First-principles data

crystal  symmetry  case  theory  remark  result
RuB2  Pmmn  (100) surface, 14.3 Å film  PBEsol  -  surface energy per unit area 2.90 J m⁻²
indium bismuth sulfide InBiS  No. 12  isolated sheet, 2L  r2SCAN+D3(BJ)+SOC  -  electron affinity (EA) 3.78 eV
TaW3 intermetallic  No. 123  Mo_W defect (next to 8 W), 1 of 24 replaced  r2SCAN  -  energy of substitution 0.04 eV
tungsten chromium oxide WCrO4  No. 65  (010) slab, 13.4-Å-thick slab  PBEsol  not the ground state  magnetic moment per atom 0.54 μB per atom